hexagonal Ba₂PdAuBi₂ (#187) by r2SCAN+rVV10 => Pd NQCC (absolute value) 49.7 MHz, highest nuclear quadrupole resonance frequency of palladium 14.9 MHz, EFG tensor eigenvalue V_zz for Au 27.6 ×10²¹ V/m², electric field gradient asymmetry η at the gold nucleus 0.00, Au NQCC (absolute value) 365 MHz, highest nuclear quadrupole resonance frequency of gold 182 MHz
orthorhombic Nb₂VIr (#40) by DFT (r2SCAN) => Ir NQCC (absolute value) 44.4 MHz, highest nuclear quadrupole resonance frequency of iridium 23.3 MHz
monoclinic Ni₂AuZn₈ (#12) by DFT (r2SCAN) => Au NQCC (absolute value) 135 MHz, highest nuclear quadrupole resonance frequency of gold 67.5 MHz
CaLa3Au4 (I4/mmm) by DFT (r2SCAN) => Au NQCC (absolute value) 15.8 MHz, highest nuclear quadrupole resonance frequency of gold 8.57 MHz
Ba3Lu2OsO9 (P-3m1) by DFT (r2SCAN) => Os NQCC (absolute value) 74.0 MHz, highest nuclear quadrupole resonance frequency of osmium 37.0 MHz
rhombohedral CaHgO₂ (#166) by DFT (r2SCAN) => Hg NQCC (absolute value) 735 MHz, highest nuclear quadrupole resonance frequency of mercury 367 MHz
hexagonal CaAuSb (#186) by DFT (r2SCAN) => Au NQCC (absolute value) 409 MHz, highest nuclear quadrupole resonance frequency of gold 204 MHz
orthorhombic ZrIrPtCu (#47) by DFT (r2SCAN) => Ir NQCC (absolute value) 373 MHz, highest nuclear quadrupole resonance frequency of iridium 202 MHz, EFG tensor eigenvalue V_zz for Pt 21.8 ×10²¹ V/m², electric field gradient asymmetry η at the platinum nucleus 0.05
ZrPd12Au6 (R-3) by DFT (r2SCAN) => Au NQCC (absolute value) 20.3 MHz, highest nuclear quadrupole resonance frequency of gold 11.6 MHz
orthorhombic YAgAu (#63) by DFT (r2SCAN) => Au NQCC (absolute value) 181 MHz, highest nuclear quadrupole resonance frequency of gold 93.3 MHz
tetragonal Cr₄Rh₅Ir₄ (#87) by DFT (r2SCAN) => Ir NQCC (absolute value) 34.8 MHz, highest nuclear quadrupole resonance frequency of iridium 18.1 MHz
orthorhombic LuOsH₅ (#63) by DFT (r2SCAN) => Os NQCC (absolute value) 745 MHz, highest nuclear quadrupole resonance frequency of osmium 373 MHz
orthorhombic SrAu₂In₅ (#71) by DFT (r2SCAN) => Au NQCC (absolute value) 103 MHz, highest nuclear quadrupole resonance frequency of gold 55.8 MHz
rhombohedral Rb₂Pd₂Hg (#166) by r2SCAN+rVV10 => Pd NQCC (absolute value) 108 MHz, highest nuclear quadrupole resonance frequency of palladium 32.5 MHz, EFG tensor eigenvalue V_zz for Hg 44.9 ×10²¹ V/m², electric field gradient asymmetry η at the mercury nucleus 0.00, Hg NQCC (absolute value) 421 MHz, highest nuclear quadrupole resonance frequency of mercury 210 MHz
trigonal PdAuGe₂ (#164) by DFT (r2SCAN) => Au NQCC (absolute value) 196 MHz, highest nuclear quadrupole resonance frequency of gold 98.0 MHz, EFG tensor eigenvalue V_zz for Ge 0.32 ×10²¹ V/m², Ge NQCC (absolute value) 1.50 MHz, highest nuclear quadrupole resonance frequency of germanium 0.250 MHz
CuAuSn2Se4 (Fmm2) by r2SCAN+rVV10 => Au NQCC (absolute value) 577 MHz, highest nuclear quadrupole resonance frequency of gold 290 MHz